Simulation summary

PBEsol+D3(BJ)-ATM gives tetragonal ordered InP0.5Sb0.5 (P-4m2) a min. optical phonon freq. at Γ (imag. as negative) of 42.98 cm⁻¹. DFT-PBEsol predicts that L10 NiZn (P4/mmm) (+3% biaxial strain parallel to (001)) has a min. optical phonon freq. at Γ (imag. as negative) of 253.7 cm⁻¹.